Computed values

- clean tungsten (110) surface, butylamine adsorbed, in-plane cell area 1.13 nm²: r²SCAN+rVV10 minimum N(molecule)–W(surface) distance 2.28 angstrom, Bader charge of the adsorbate 0.01 e